First-principles data

monoclinic O2Zr, Y on the Zr site paired with Ge on the Zr site (YZr–GeZr), charge 0, spin 1/2, about C1 symmetry, nucleus: O with 3 Zr at 2.06 to 2.15 Å, 2.76 Å from the atom with the most spin / HSE06 (remark: a lower, rearranged state exists) / isotropic ¹⁷O hyperfine coupling a: -3.31 MHz / axial ¹⁷O hyperfine coupling b (A∥ = a + 2b): -3.00 MHz / quadrupole coupling eQVzz/h of ¹⁷O: -0.60 MHz / field-gradient asymmetry η: 0.51 / net spin on the atom (in its Voronoi cell): 0.016 electrons / net s spin on the atom (in its PAW sphere): 0.001 electrons
monoclinic HfO2 in P21/c, La on Hf's site next to interstitial Li, charge +2, spin 1, about C1 symmetry, nucleus: O with 1 O at 2.10 Å and 4 Hf at 2.17 to 2.49 Å, 4.81 Å from the atom with the most spin / r²SCAN on HSE06 geometries (remark: in a test radical the isotropic part was over 25% off the all-electron value) / isotropic ¹⁷O hyperfine coupling a: -45.0 MHz / axial ¹⁷O hyperfine coupling b (A∥ = a + 2b): -35.7 MHz